Calculated properties

an O vacancy near the interface of amorphous SiO2 on single-layer MoS2 (4.5 Å into the amorphous SiO2 from interface 1, total charge 0, reaction: Si-Si + H2O → Si-OH + H-Si) was studied in HSE06+D3(BJ) (remark: one path at one site in one model; may include a change elsewhere in the stack; the reactants have a lower arrangement; not checked against measurements), where its E_IS − E(site⁰) − E(H2O, gas) equals -0.60 eV.
Within HSE06, O vacancy in the vicinity of the a-SiO2/a-Al2O3 interface (0.9 Å into the amorphous SiO2 from interface 1, total charge 0, reaction: Si-Si + H2O → Si-OH + H-Si) (remark: one path at one site in one model; an end point may not be fully relaxed; not checked against measurements) is found to have an E_IS − E(site⁰) − E(H2O, gas) of -0.11 eV.
Within RPBE, V_O near the interface of HfO2/SiO2 on Si0.5Ge0.5(001) pseudomorphically strained to Si (0.3 Å into the Si0.5Ge0.5 from interface 1, the upper (001) face of Si0.5Ge0.5 against SiO2, total charge 0, reaction: Si-Si + H2O → Si-OH + H-Si) (remark: one path at one site in one model; not checked against measurements) is found to have an E_IS − E(site⁰) − E(H2O, gas) of -0.95 eV, an E_TS relative to neutral site + H2O(g) of 2.12 eV and a ΔE_FS vs. neutral site + H2O(g) of 0.72 eV.
an O vacancy near the interface of nitrided SiO2 on the polar faces of 4H-SiC (5.6 Å into the amorphous SiO2 from interface 1, the Si face, (0001), of 4H-SiC against nitrided SiO2, total charge 0, reaction: Si-Si + H2O → Si-OH + H-Si) was studied in HISS (remark: one path at one site in one model; may include a change elsewhere in the stack; not checked against measurements), where its E_IS − E(site⁰) − E(H2O, gas) equals -0.11 eV, its E_TS relative to neutral site + H2O(g) equals 1.05 eV and its ΔE_FS vs. neutral site + H2O(g) equals -2.60 eV.
a regular As-As bond near the interface of Al2O3 on As-terminated GaAs(001) (1.5 Å into the GaAs from interface 2, the lower As-terminated (001) face of GaAs against Al2O3, total charge 0, reaction: As-As + H2O → As-OH + H-As) was studied in r2SCAN+rVV10 (remark: one path at one site in one model; may include a change elsewhere in the stack; not checked against measurements), where its E_IS − E(site⁰) − E(H2O, gas) equals -1.50 eV and its ΔE_FS vs. neutral site + H2O(g) equals -0.36 eV.